Simulation summary

Within LAK ΔSCF on r2SCAN geometries, an O atom (of a hydroxyl; neighbours Ga at 2.04 Å (which has 5 O), In at 2.22 Å (6 O), In at 2.41 Å (6 O); H at 0.972 Å; 0.97 Å from the defect) at interstitial H (charge +1; as a hydroxyl; nearest metals Ga at 2.5 Å, In at 2.6 Å, In at 2.8 Å, In at 3.1 Å and In at 3.3 Å) in amorphous multicomponent oxide with In, Ga and Zn cations in a mole ratio of 3:2:1 (remark: a learned potential made the glass; without the cell's charged background, about 0.2 eV higher per unit of positive charge) is found to have a core-level O 1s binding-energy shift (relative to its element's mean in the defect-free film) of 1.95 eV. Within HSE06 on r2SCAN geometries, an O atom (bonded to 1 In and 2 Ga at 1.86 to 2.19 Å) in In-Ga-O in the amorphous phase (In:Ga at. ratio 1:2) (quenched structure 5, no defects) (remark: such values missed their lab check; a learned potential made the glass) is found to have a quadrupole coupling C_Q of ¹⁷O of 6.38 MHz. Within harmonic transition-state theory on rev-vdW-DF2, the elementary step Al(CH₃)₃* → Al(CH₃)₂* + CH₃* over the Al termination of Al₃Ta(110) in the presence of preadsorbed fluorine (15.1 atoms/nm²) (surface cell area 1.4 nm²) (remark: this method missed its lab check on clean surfaces' barriers; the surface itself rearranges; the layer rearranges into a lower form than its reference; the layer has a lower arrangement that the search missed; counts from the reactant's rearranged layer; the top may be too high, as its layer is in a higher form than the reactant's; the search may have missed a lower arrangement of the layer; may include a further rebuilding of the surface; the path may rise further; only an estimate, as no saddle converged; may be too fast, as any rise to the separated fragments isn't counted) is found to have a log10 of the forward rate constant in s⁻¹ (200 °C) of 4.7, a log10 of the forward rate constant in s⁻¹ (300 °C) of 6.1 and a log10 of the forward rate constant in s⁻¹ (400 °C) of 7.1. Within r2SCAN ΔSCF, the Be-O pair (Be_Si–Oᵢ) in 4H-carborundum (4H polytype, charge 0, on the Si site with 4 C at 1.89 to 1.90 Å, atom: O with 1 Be at 1.50 Å and 2 C at 1.58 Å, part of the defect) (remark: such values missed their lab check) is found to have a core-level O 1s binding-energy shift (relative to O on C's site at charge +2) of -1.70 eV, an initial-state part of the O 1s shift (relative to O on C's site at charge +2) of -2.04 eV and a final-state (screening) part of the O 1s shift (relative to O on C's site at charge +2) of 0.34 eV. Within r2SCAN+rVV10, the etch step *Sn + *OH + HF(g) + HF(g) → *Sn-F + HF(g) + H2O(g) (HF turning OH into H2O, with a second HF as the proton's relay) on hydroxylated rutile SnO2(110), with 4.7 terminal OH and 4.7 bridging OH per nm² (1.29 nm² surface cell) (remark: sensitive to the slab's thickness) is found to have a length of the new Sn-F bond in the product of 1.99 Å. An O vacancy (charge 0) in In-Ga-O in the amorphous phase (In:Ga at. ratio 1:5) was studied in r²SCAN (remark: not checked against measurements; a learned potential made the glass; with the core hole its sign may differ; some sites include a lasting rearrangement of the glass), where its initial-state O 1s binding-energy shift (averaged over the O within 4 Å of the defect, relative to the same atoms without it, mean over 32 sites) equals -0.01 eV, its initial-state O 1s binding-energy shift (averaged over the O within 4 Å of the defect, relative to the same atoms without it, lowest of 32 sites) equals -0.18 eV, its initial-state O 1s binding-energy shift (averaged over the O within 4 Å of the defect, relative to the same atoms without it, highest of 32 sites) equals 0.18 eV and its scatter (1σ) of the initial-state O 1s binding-energy shift (among 32 sites, each averaged over the O within 4 Å of the defect, relative to the same atoms without it) equals 0.09 eV. the aqueous conversion of [Ce(C2O4)(OH)(H2O)5]⁺ (square antiprismatic, singlet, ligand bound by 2 carboxyl O) to [CeO(C2HO4)(H2O)4]⁺ (pentagonal bipyramidal, singlet, ligand bound by 2 carboxyl O, protonated at carboxyl O) (balanced by liquid water; ligand, in any protonation state: oxalate) was studied in LC-ωPBE-D3(BJ)/SMD//B3LYP-D4 with no outer waters (remark: not checked against measurements), where its standard Gibbs energy change at 25 °C equals -19.4 kJ/mol. Within r2SCAN ΔSCF, a Mo atom (bonded to 10 Mo at 2.58 to 3.23 Å and 1 Ti at 3.02 Å; bonded to the added Ti; in the electrode's outer plane) at Ti on Al's site (2.3 Å into the amorphous Al2O3 from the electrode's outer plane) in a stack of amorphous Al2O3 between Mo(110) electrodes with 6.2 more O per nm² (remark: atoms' shifts narrowly missed their lab check; one small model of the interface; the stack has a lower, rebuilt form; includes a wider rearrangement of the stack; atoms move off their sites) is found to have a core-level Mo 3d5/2 binding energy (from the Fermi level, calibrated to one measured line) of 227.91 eV and a core-level Mo 3d binding-energy shift (relative to the mean line inside the electrode without the defect) of -0.16 eV.